orthorhombic Na13Cd3 [Amm2, No. 38]
functional: r2SCAN+rVV10
density ρ: 2.10 g/cc
signed distance to the hull of all other phases (positive above): 37 meV atom⁻¹
cohesive energy Ec: 1.17 eV/atom
electronic DOS g(EF): 0.42 per eV per atom

hexagonal BaAl2O4 [P63]
functional: r2SCAN+rVV10
heat of formation: -3.36 eV/atom
lab value: BaAl2O4 (hexagonal, P63): formation enthalpy = -2324.2 kJ/mol, or -3.4412 eV/atom (298 K)